Calculated properties

PBEsol ΔSCF on r²SCAN+rVV10 geometries gives a surface Hf atom (bonded to 6 O, and to O of the adsorbate; 1.0 Å below the adsorbate-free surface's top heavy atom) beside the adsorbed product of the step O-Hf(C5H5)(NMe2)2* + H2O → O-Hf(C5H5)(NMe2)(OH)* + HNMe2 (earlier: HfCp(NMe2)3 binds at O-H and loses NMe2 as HNMe2) on hydroxylated monoclinic HfO2(001), with 7.6 bridging OH per nm² (coverage 0.95 per nm²) (remark: its lab check passed, but had no case like this; its calibration, in a metal, may not carry over; the product may have lower forms; less sure for a transition metal in a compound) an EB(Hf 4f7/2) (adsorbate-free surface E_vac = 0, calibrated to one experimental line) of 21.05 eV.